compound	symmetry	method	result
Zr₃PtSe₈	#164	HSE06+D3(BJ)	volume per atom 23 Å3/atom
ordered WNbS₂Te₀.₅Se₁.₅	#6	rVV10	D(E) averaged from about 0.4 eV below to about 0.4 eV above EF 0.412 states/eV per atom; G_VRH 24.82 GPa; modulus of elasticity (Hill average) 63.34 GPa; maximum zone-centre vibrational frequency of the computational cell 386.5 1/cm; polycrystalline Poisson's ratio ν (Hill average) 0.276